DFT results

crystal	theory	remark	result
one Ni atom on free-standing graphene with a six-atom hole (one ring) whose 6 rim atoms each carry one H	r²SCAN+rVV10	this method missed its lab check	−ΔE_ads at the most stable site, relative to the free atom 1.45 eV; penetration transition-state energy vs. free atom -0.58 eV; adsorption energy at the most stable site relative to bulk Ni, negative if more stable than the bulk 3.40 eV; ETS for penetration vs. bulk Ni 4.27 eV; ΔE at the most stable site, relative to an adatom on the defect-free sheet -0.25 eV; energy at the top of the pass-through path measured from the adatom state on the pristine monolayer 0.61 eV
lone molybdenum adatom on suspended monolayer 1H-WS2 with a tungsten monovacancy	r²SCAN+rVV10	this method missed its lab check	−ΔE_ads at the most stable site, relative to the free atom 13.10 eV; adsorption energy at the most stable site relative to bulk Mo, negative if more stable than the bulk -7.11 eV; ΔE at the most stable site, relative to an adatom on the defect-free sheet -12.29 eV
K adatom on free-standing 1L 1H-WSe2 with one top-face Se atom exchanged for O	rev-vdW-DF2 on r²SCAN+rVV10 geometries	the same calculation in r2SCAN+rVV10 missed its lab check	−ΔE_ads at the most stable site, relative to the free atom 1.46 eV; penetration transition-state energy vs. free atom 6.44 eV; ΔE at the most stable site, relative to an adatom on the defect-free sheet -0.56 eV; energy at the top of the pass-through path measured from the adatom state on the pristine monolayer 7.34 eV
one W atom on a perfect, vacancy-free 1H-MoTe2 ML sheet (freestanding)	rev-vdW-DF2 on r²SCAN+rVV10 geometries	the same calculation in r2SCAN+rVV10 missed its lab check	−ΔE_ads at the most stable site, relative to the free atom 6.06 eV; penetration transition-state energy vs. free atom -1.64 eV
lone bismuth adatom on suspended monolayer 1H-TaS2 with a tantalum monovacancy	rev-vdW-DF2	the same calculation in r2SCAN+rVV10 missed its lab check	−ΔE_ads at the most stable site, relative to the free atom 4.13 eV; penetration transition-state energy vs. free atom -3.06 eV; adsorption energy at the most stable site relative to bulk Bi, negative if more stable than the bulk -1.35 eV; ETS for penetration vs. bulk Bi -0.28 eV; ΔE at the most stable site, relative to an adatom on the defect-free sheet -1.76 eV; energy at the top of the pass-through path measured from the adatom state on the pristine monolayer -0.69 eV
one Pd atom on free-standing pristine graphene, at 4% biaxial tension	RPBE on r²SCAN+rVV10 geometries	the same calculation in r2SCAN+rVV10 missed its lab check	−ΔE_ads at the most stable site, relative to the free atom 0.89 eV; penetration transition-state energy vs. free atom 8.54 eV
Ag/1H-WSe2 free-standing monolayer with two adjacent top-face Se monovacancies (one Ag atom)	HSE06+rVV10 on r²SCAN+rVV10 geometries	the same calculation in r2SCAN+rVV10 missed its lab check	−ΔE_ads at the most stable site, relative to the free atom 2.51 eV; penetration transition-state energy vs. free atom 2.08 eV; ΔE at the most stable site, relative to an adatom on the defect-free sheet -1.91 eV; energy at the top of the pass-through path measured from the adatom state on the pristine monolayer 2.69 eV
one Ti atom on a substrate-free GaSe single layer with an isolated Se vacancy in the uppermost Se plane	RPBE on r²SCAN+rVV10 geometries	the same calculation in r2SCAN+rVV10 missed its lab check; a lower state that displaces an atom of the sheet isn't counted	−ΔE_ads at the most stable site, relative to the free atom 4.36 eV; ΔE at the most stable site, relative to an adatom on the defect-free sheet -3.38 eV